| Crystal | Space group | Case | Method | Remark | Result |
|---|---|---|---|---|---|
| rhombohedral B17N15 | R3m | (11-23)-oriented surface | r2SCAN meta-GGA | - | E_surf 1.85 J/m² |
| trigonal dititanium carbide | R-3m | - | r2SCAN meta-GGA | - | magnetization M 0.00 μB/atom |
| orthorhombic Ir2SiO6 | Cmmm | - | HSE06 hybrid DFT | - | average volume per atom 9.7 Å3/atom |
| tetragonal lanthanum platinum boride La7Pt20B8 | I4/mmm | - | r2SCAN meta-GGA | - | bulk elastic modulus 159 GPa |
| hexagonal Co-Ru compound CoRu3 | P6_3/mmc | (10-11)-oriented surface | r2SCAN meta-GGA | - | E_surf 2.97 J/m² |
| monoclinic sodium tantalum nitride Na5Ta12N20 | C2/m | (51-3)-oriented surface | r2SCAN meta-GGA | - | E_vac − EF 3.03 eV |
| CaFeO4 | I41/a | - | r²SCAN+U | - | magnetization M 0.00 μB/atom |
| HgZnGa3As3Se2 | Cm | - | r2SCAN meta-GGA | - | elastic shear modulus 34 GPa; E 87 GPa |
| orthorhombic Sc-Ni-Ga compound Sc2NiGa2 | Amm2 | (001)-oriented surface, spin-unpolarized | r2SCAN meta-GGA | - | E_surf 1.27 J/m² |
| orthorhombic hafnium tantalum silicide HfTaSi | Pnma | (112)-oriented surface | r2SCAN meta-GGA | - | E_vac − EF 4.10 eV |
| ZnGa14GeN16 | P-42m | - | r²SCANh | - | magnetization M 0.00 μB/atom |
| trigonal In2Al2Si11C11O6 | P3m1 | - | HSE06 hybrid DFT | - | calculated electronic band gap 2.53 eV |
| cubic La2C3 (lanthanum sesquicarbide) | I-43d | (211)-oriented surface | PET-MAD, on structures that it relaxed and DFT didn't | on the La side of (211), next to C and La | energy barrier for N2(ads) dissociation from a machine learning force field (MLFF), with structures optimised by the same model 0.65 eV; E_ads(dissociated N2, adjacent fragments, MLIP//MLIP) -3.01 eV |
| monoclinic Pt-In-Sn compound Pt3InSn5 | C2/c | (11-2)-oriented surface | r2SCAN meta-GGA | - | E_surf 0.62 J/m² |
| hexagonal InHf2GeTe2 | P6_3/mmc | - | r²SCAN+rVV10 | - | magnetization M 0.00 μB/atom |
| Li16Zn8Al16Se37S2 | P1 | - | HSE06 hybrid DFT | - | calculated E_gap with SO coupling 3.17 eV |
| tetragonal lithium calcium zinc nitride LiCa2ZnN | P4/mmm | - | r2SCAN meta-GGA | - | ρ_calc 2.81 g cm⁻³; energy above the convex hull of competing phases 179 meV atom⁻¹; cohesive energy (E_coh) 2.84 eV per atom; DOS at EF 0.31 per eV per atom |
| trigonal CeIn5(BO3)6 | P-3 | - | r2SCAN meta-GGA | - | ρ_calc 5.38 g cm⁻³; energy above the convex hull of competing phases 7 meV atom⁻¹; cohesive energy (E_coh) 5.92 eV per atom |
| monoclinic calcium magnesium fluoride Ca3Mg5F16 | C2/c | - | r²SCAN+rVV10 | - | calculated electronic band gap 7.37 eV |
| triclinic Zn8GaGe7N16 | P1 | point defect V_{N} (q = 0), N-rich | r2SCAN meta-GGA | - | defect formation energy 0.28 eV |
| In4Ga3O9(AsO4) | R-3 | - | r²SCAN, for its lowest face | - | E_surf 0.11 J/m²; surface ionization energy 9.75 eV |
| orthorhombic yttrium scandium titanium germanide Y2ScTiGe2 | Cmcm | - | r2SCAN meta-GGA | - | elastic shear modulus 55 GPa; E 134 GPa |
| tetragonal tantalum sulfide Ta3S | P4/nmm | - | r²SCAN+D4 | - | E_f -0.53 eV per atom |
| tetragonal Y2V2Si3O12 | I4_1/acd | - | r²SCAN+U+rVV10 | - | average volume per atom 11.2 Å3/atom |